Relaxed structures from a DFT study of CH4 adsorbed on bare 4H-SiC(11-20)

They can include metastable forms and reference structures, such as a clean host or a free molecule. Learned potentials proposed many of the starting structures, and made any amorphous part.

A slab (C57H4Si56), relaxed in r2SCAN+rVV10 with the first 48 atoms held:
117
Lattice="10.6518 0 0 0 10.0683 0 0 0 26" pbc="T T F"
C 5.322 3.176 5
C 10.648 3.176 5
C 0.009 8.21 5
C 5.334 8.21 5
C 3.58 0.685 5.093
C 8.906 0.686 5.093
C 1.751 5.72 5.093
C 7.077 5.72 5.093
Si 0.177 4.915 5.233
Si 5.503 4.915 5.233
Si 5.154 9.95 5.233
Si 10.48 9.95 5.233
Si 3.742 2.418 5.278
Si 9.068 2.418 5.278
Si 1.589 7.452 5.278
Si 6.915 7.453 5.278
Si 2.654 0.008 6.533
Si 7.98 0.009 6.532
C 0.896 0.635 6.545
C 6.222 0.635 6.545
Si 0.884 2.519 6.497
Si 6.21 2.519 6.497
Si 2.677 5.043 6.533
Si 8.003 5.043 6.533
C 4.435 5.669 6.545
C 9.761 5.669 6.545
Si 4.447 7.553 6.497
Si 9.773 7.553 6.497
C 2.646 3.164 6.559
C 7.971 3.164 6.558
C 2.685 8.198 6.559
C 8.011 8.198 6.559
C 3.536 0.614 8.109
C 8.862 0.615 8.109
Si 3.553 2.506 8.117
Si 8.879 2.507 8.117
C 0.009 3.133 8.095
C 5.335 3.133 8.095
Si 0.018 5.021 8.114
Si 5.344 5.021 8.114
C 1.795 5.648 8.109
C 7.121 5.649 8.109
Si 1.778 7.54 8.117
Si 7.104 7.542 8.118
C 5.322 8.167 8.096
C 10.648 8.167 8.095
Si 5.313 10.055 8.114
Si 10.639 10.055 8.114
C 0.886 0.617 9.645
C 6.212 0.617 9.645
Si 0.883 2.512 9.645
Si 6.209 2.513 9.645
C 2.659 3.143 9.645
C 7.986 3.144 9.645
Si 2.669 5.03 9.645
Si 7.993 5.031 9.645
C 4.446 5.65 9.648
C 9.771 5.651 9.645
Si 4.448 7.545 9.645
Si 9.774 7.546 9.645
C 2.672 8.177 9.645
C 7.998 8.178 9.645
Si 2.663 10.064 9.645
Si 7.989 10.065 9.645
C 3.536 0.614 11.181
C 8.863 0.615 11.181
Si 3.554 2.507 11.173
Si 8.88 2.507 11.173
C 0.01 3.133 11.195
C 5.335 3.134 11.193
Si 0.018 5.021 11.176
Si 5.343 5.022 11.183
C 1.796 5.648 11.181
C 7.119 5.649 11.18
Si 1.778 7.54 11.172
Si 7.103 7.54 11.173
C 5.322 8.166 11.195
C 10.649 8.167 11.194
Si 5.313 10.055 11.175
Si 10.639 10.056 11.175
C 0.897 0.635 12.746
C 6.223 0.635 12.743
C 2.648 3.163 12.735
C 7.971 3.165 12.73
C 9.757 5.67 12.743
C 2.686 8.198 12.73
C 8.012 8.198 12.731
Si 2.655 0.008 12.758
Si 7.98 0.009 12.757
Si 0.886 2.519 12.795
Si 6.209 2.519 12.791
Si 2.678 5.042 12.759
Si 7.998 5.045 12.758
C 4.438 5.665 12.757
Si 4.448 7.551 12.793
Si 9.772 7.553 12.792
Si 3.75 2.415 14.013
Si 9.066 2.42 14.01
Si 6.92 7.449 14.013
Si 1.585 7.455 14.007
Si 0.172 4.917 14.053
Si 5.495 4.917 14.093
Si 5.157 9.949 14.054
Si 10.479 9.951 14.055
C 3.582 0.682 14.198
C 8.906 0.688 14.197
C 1.744 5.723 14.193
C 7.077 5.717 14.199
C 5.331 3.168 14.291
C 10.647 3.178 14.291
C 0.006 8.213 14.29
C 5.339 8.211 14.287
H 4.432 6.015 15.734
H 3.585 4.716 16.624
C 4.4 5.432 16.672
H 5.346 4.936 16.872
H 4.207 6.183 17.438

A slab (C57H4Si56), relaxed in r2SCAN+rVV10 with the first 48 atoms held:
117
Lattice="10.6518 0 0 0 10.0683 0 0 0 26" pbc="T T F"
C 5.322 3.176 5
C 10.648 3.176 5
C 0.009 8.21 5
C 5.334 8.21 5
C 3.58 0.685 5.093
C 8.906 0.686 5.093
C 1.751 5.72 5.093
C 7.077 5.72 5.093
Si 0.177 4.915 5.233
Si 5.503 4.915 5.233
Si 5.154 9.95 5.233
Si 10.48 9.95 5.233
Si 3.742 2.418 5.278
Si 9.068 2.418 5.278
Si 1.589 7.452 5.278
Si 6.915 7.453 5.278
Si 2.654 0.008 6.533
Si 7.98 0.009 6.532
C 0.896 0.635 6.545
C 6.222 0.635 6.545
Si 0.884 2.519 6.497
Si 6.21 2.519 6.497
Si 2.677 5.043 6.533
Si 8.003 5.043 6.533
C 4.435 5.669 6.545
C 9.761 5.669 6.545
Si 4.447 7.553 6.497
Si 9.773 7.553 6.497
C 2.646 3.164 6.559
C 7.971 3.164 6.558
C 2.685 8.198 6.559
C 8.011 8.198 6.559
C 3.536 0.614 8.109
C 8.862 0.615 8.109
Si 3.553 2.506 8.117
Si 8.879 2.507 8.117
C 0.009 3.133 8.095
C 5.335 3.133 8.095
Si 0.018 5.021 8.114
Si 5.344 5.021 8.114
C 1.795 5.648 8.109
C 7.121 5.649 8.109
Si 1.778 7.54 8.117
Si 7.104 7.542 8.118
C 5.322 8.167 8.096
C 10.648 8.167 8.095
Si 5.313 10.055 8.114
Si 10.639 10.055 8.114
C 0.886 0.617 9.645
C 6.211 0.616 9.648
Si 0.883 2.512 9.645
Si 6.209 2.511 9.645
C 2.66 3.143 9.645
C 7.985 3.144 9.644
Si 2.668 5.03 9.645
Si 7.994 5.031 9.645
C 4.445 5.651 9.645
C 9.771 5.651 9.645
Si 4.448 7.547 9.645
Si 9.774 7.546 9.645
C 2.671 8.177 9.645
C 7.998 8.178 9.646
Si 2.664 10.064 9.646
Si 7.988 10.065 9.645
C 3.538 0.615 11.18
C 8.862 0.614 11.181
Si 3.554 2.506 11.172
Si 8.879 2.506 11.171
C 0.009 3.133 11.194
C 5.335 3.132 11.195
Si 0.018 5.021 11.175
Si 5.344 5.021 11.175
C 1.795 5.649 11.181
C 7.121 5.649 11.181
Si 1.778 7.541 11.173
Si 7.103 7.541 11.173
C 5.322 8.168 11.193
C 10.647 8.167 11.195
Si 5.314 10.056 11.183
Si 10.639 10.056 11.176
C 0.899 0.635 12.744
C 2.646 3.164 12.731
C 7.971 3.164 12.73
C 4.434 5.669 12.743
C 9.76 5.67 12.746
C 2.686 8.199 12.73
C 8.009 8.197 12.735
Si 2.659 0.011 12.758
Si 7.979 0.008 12.758
C 6.219 0.631 12.757
Si 0.886 2.519 12.792
Si 6.209 2.517 12.793
Si 2.678 5.043 12.757
Si 8.002 5.043 12.757
Si 4.448 7.553 12.791
Si 9.771 7.553 12.795
Si 3.738 2.415 14.014
Si 9.072 2.421 14.006
Si 6.907 7.449 14.013
Si 1.591 7.455 14.01
Si 0.178 4.917 14.055
Si 5.501 4.915 14.054
Si 5.164 9.952 14.096
Si 10.483 9.951 14.054
C 3.58 0.683 14.199
C 8.911 0.69 14.194
C 1.751 5.722 14.197
C 7.076 5.717 14.199
C -0.001 3.179 14.29
C 5.319 3.177 14.288
C 0.009 8.212 14.291
C 5.326 8.202 14.292
H 6.442 0.786 15.647
C 6.182 0.441 16.663
H 5.132 0.174 16.761
H 6.817 9.662 16.908
H 6.4 1.3 17.296

A slab (C57H4Si56), relaxed in r2SCAN+rVV10 with the first 48 atoms held:
117
Lattice="10.6518 0 0 0 10.0683 0 0 0 26" pbc="T T F"
C 5.322 3.176 5
C 10.648 3.176 5
C 0.009 8.21 5
C 5.334 8.21 5
C 3.58 0.685 5.093
C 8.906 0.686 5.093
C 1.751 5.72 5.093
C 7.077 5.72 5.093
Si 0.177 4.915 5.233
Si 5.503 4.915 5.233
Si 5.154 9.95 5.233
Si 10.48 9.95 5.233
Si 3.742 2.418 5.278
Si 9.068 2.418 5.278
Si 1.589 7.452 5.278
Si 6.915 7.453 5.278
Si 2.654 0.008 6.533
Si 7.98 0.009 6.532
C 0.896 0.635 6.545
C 6.222 0.635 6.545
Si 0.884 2.519 6.497
Si 6.21 2.519 6.497
Si 2.677 5.043 6.533
Si 8.003 5.043 6.533
C 4.435 5.669 6.545
C 9.761 5.669 6.545
Si 4.447 7.553 6.497
Si 9.773 7.553 6.497
C 2.646 3.164 6.559
C 7.971 3.164 6.558
C 2.685 8.198 6.559
C 8.011 8.198 6.559
C 3.536 0.614 8.109
C 8.862 0.615 8.109
Si 3.553 2.506 8.117
Si 8.879 2.507 8.117
C 0.009 3.133 8.095
C 5.335 3.133 8.095
Si 0.018 5.021 8.114
Si 5.344 5.021 8.114
C 1.795 5.648 8.109
C 7.121 5.649 8.109
Si 1.778 7.54 8.117
Si 7.104 7.542 8.118
C 5.322 8.167 8.096
C 10.648 8.167 8.095
Si 5.313 10.055 8.114
Si 10.639 10.055 8.114
C 0.886 0.617 9.645
C 6.211 0.616 9.648
Si 0.883 2.512 9.645
Si 6.209 2.511 9.645
C 2.659 3.143 9.645
C 7.985 3.144 9.645
Si 2.668 5.03 9.645
Si 7.994 5.031 9.645
C 4.445 5.651 9.645
C 9.771 5.651 9.645
Si 4.448 7.547 9.645
Si 9.774 7.546 9.645
C 2.671 8.177 9.645
C 7.998 8.178 9.646
Si 2.664 10.064 9.645
Si 7.988 10.065 9.645
C 3.538 0.614 11.18
C 8.861 0.614 11.181
Si 3.554 2.506 11.172
Si 8.879 2.506 11.171
C 0.008 3.133 11.194
C 5.335 3.132 11.194
Si 0.018 5.021 11.175
Si 5.344 5.021 11.175
C 1.794 5.648 11.181
C 7.121 5.649 11.181
Si 1.778 7.541 11.173
Si 7.103 7.541 11.173
C 5.322 8.168 11.193
C 10.647 8.167 11.195
Si 5.314 10.056 11.183
Si 10.639 10.055 11.176
C 0.9 0.635 12.743
C 2.645 3.164 12.731
C 7.971 3.164 12.73
C 4.434 5.669 12.743
C 9.76 5.669 12.746
C 2.686 8.199 12.73
C 8.009 8.197 12.735
Si 2.659 0.01 12.758
Si 7.979 0.008 12.759
C 6.219 0.631 12.757
Si 0.885 2.519 12.792
Si 6.209 2.516 12.793
Si 2.677 5.043 12.757
Si 8.002 5.042 12.757
Si 4.448 7.553 12.791
Si 9.771 7.553 12.795
Si 3.737 2.415 14.013
Si 9.072 2.421 14.007
Si 6.907 7.449 14.013
Si 1.591 7.454 14.01
Si 0.178 4.917 14.055
Si 5.501 4.915 14.054
Si 5.163 9.95 14.094
Si 10.485 9.951 14.053
C 3.58 0.683 14.198
C 8.914 0.689 14.193
C 1.751 5.722 14.197
C 7.076 5.716 14.198
C -0.001 3.178 14.29
C 5.318 3.176 14.288
C 0.01 8.212 14.291
C 5.326 8.202 14.291
H 6.219 0.976 15.728
H 7.072 9.741 16.607
C 6.259 0.39 16.664
H 5.314 9.963 16.873
H 6.463 1.139 17.429
